Computed values

| Crystal | System | Theory | Remark | Result |
|---|---|---|---|---|
| a-HfO2 on a-InGaZnO4 | Ga vacancy with added 2 H (charge +2; spin moment 1 μB; 2.3 Å into the amorphous InGaZnO4 from the interface; nearest its centre are O at 1.7 Å, O at 2.0 Å and H at 2.3 Å) in a stack | PBEsol on HSE06 geometries | atoms' shifts narrowly missed their lab check; one small model of the interface; includes a wider rearrangement of the stack; atoms move off their sites | initial-state Hf 4f binding energy shift due to the defect, for a single atom 5.9 Å from the defect centre 0.31 eV |
| HfO2 (monoclinic, (010) orientation) between TiN(001) electrode layers | O vacancy (4.4 Å into the monoclinic HfO2(010) from the electrode's outer plane; nearest its centre are Hf at 2.0 Å, Hf at 2.0 Å and Hf at 2.1 Å) in a stack | PBEsol on r2SCAN geometries | atoms' shifts narrowly missed their lab check; one small model of the interface; the stack has a lower, rebuilt form | initial-state Hf 4f binding energy shift due to the defect, for a single atom 3.5 Å from the defect centre 0.01 eV; initial-state O 1s binding energy shift due to the defect, for a single atom 3.7 Å from the defect centre -0.04 eV; initial-state O 1s binding energy shift due to the defect, for a single atom 3.8 Å from the defect centre -0.04 eV |
| Si(001) with an overlayer of HfO2 | O vacancy (charge 0; 5.3 Å into the amorphous HfO2 from the interface; nearest its centre are Hf at 2.0 Å, Hf at 2.0 Å and Hf at 2.1 Å) in a stack | PBEsol on HSE06 geometries | atoms' shifts narrowly missed their lab check; one small model of the interface | defect-induced ΔEB(Hf 4f) (initial state, averaged over 2 atoms 2.0 Å from the defect center) -0.18 eV; initial-state Hf 4f binding energy shift due to the defect, for a single atom 2.1 Å from the defect centre 0.06 eV; initial-state O 1s binding energy shift due to the defect, for a single atom 2.4 Å from the defect centre -0.01 eV; defect-induced ΔEB(O 1s) (initial state, averaged over 2 atoms 2.5 Å from the defect center) 0.20 eV; defect-induced ΔEB(O 1s) (initial state, averaged over 2 atoms 2.6 Å from the defect center) 0.15 eV; initial-state O 1s binding energy shift due to the defect, for a single atom 2.8 Å from the defect centre 0.07 eV |
| Ti3AlC(001)/monoclinic HfO2(001)/Ti3AlC(001) | F on O's site (2.7 Å into the monoclinic HfO2(001) from the electrode's outer plane; nearest its centre are F at 0.0 Å, Hf at 2.1 Å and Hf at 2.1 Å) in a stack | PBEsol on r2SCAN geometries | atoms' shifts narrowly missed their lab check; one small model of the interface; atoms move off their sites; the stack's own moments are left out | initial-state Hf 4f core-level shift (CLS) in binding energy due to the defect for a single atom at 2.1 Å from its centre (lower in value of 2 inequivalent sites there) -0.22 eV; defect-induced Hf 4f core-level binding energy shift (initial-state approximation, single atom at 2.1 Å from the defect centre, higher-valued of 2 groups there) 0.09 eV; initial-state O 1s binding energy shift due to the defect, for a single atom 2.5 Å from the defect centre -0.44 eV; initial-state O 1s binding energy shift due to the defect, for a single atom 2.6 Å from the defect centre -0.19 eV; initial-state O 1s core-level shift (CLS) in binding energy due to the defect for a single atom at 2.9 Å from its centre (lower in value of 2 inequivalent sites there) -0.04 eV; defect-induced O 1s core-level binding energy shift (initial-state approximation, single atom at 2.9 Å from the defect centre, higher-valued of 2 groups there) 0.18 eV |